DFT results

I4Br3F in Imm2; rVV10; CBM effective mass: 0.45 m0
Na7BiO6 in R3; r2SCAN+D3(BJ)-ATM; CBM effective mass: 0.42 m0
ordered CsK0.5Rb0.5S in P-4m2; r2SCAN; CBM effective mass: 0.37 m0
ZnPb4Se2Te3 in I-4m2; PBEsol (remark: doubtful: the gap is so narrow that the bands may be inverted); CBM effective mass: 0.60 m0
ordered Hf0.5Zr0.25Ti0.25SSe in P1; r2SCAN+rVV10 (remark: doubtful); CBM effective mass: 0.59 m0
Cd3SnSe4 in I-42m; LDA; CBM effective mass: 0.28 m0
Ca6SeS5 in P-62m; PBEsol; CBM effective mass: 0.49 m0
ordered ZnS0.2Te0.8 in I-4m2; PBEsol; CBM effective mass: 0.10 m0
ordered In0.25Al0.75P0.75Sb0.25 in P3m1; sX-LDA (remark: doubtful); CBM effective mass: 0.33 m0
Mg3ZnGe2O8 in R-3m; v2-sregTM; CBM effective mass: 0.31 m0
Cd2Al2O5 in Ima2; PBEsol; CBM effective mass: 0.26 m0
AgNaSn2Br6 in R3; SCAN+rVV10; CBM effective mass: 0.79 m0
BaSc2S2Se2 in Cccm; AM05; CBM effective mass: 1.22 m0
Cs5RbAu2Br4 in C2; PBEsol (remark: doubtful); CBM effective mass: 0.58 m0
ordered CuGa0.5Al0.5TeSe in C2; HSE06; CBM effective mass: 0.14 m0
Hf2TiSiC4 in P3m1; r2SCAN; CBM effective mass: 0.53 m0
LuInSi2O7 in C2; LDA; CBM effective mass: 0.44 m0
As4O5 in P21/m; rVV10; CBM effective mass: 0.59 m0
ZnGa2GeO6 in P-3m1; HSE06+D3(BJ); CBM effective mass: 0.36 m0
Ba3Lu4O9 in R32; LDA; CBM effective mass: 0.48 m0
ordered LiMgAl0.5Ga0.5O3 in C2; PBEsol; CBM effective mass: 0.38 m0
ordered MgSn0.5Ge0.5As2 in I-4; MGGAC (remark: doubtful); CBM effective mass: 0.36 m0
HfGeO4 in I41/amd; MS1; CBM effective mass: 0.45 m0
Po3Se2S4 in P1; rVV10; CBM effective mass: 0.20 m0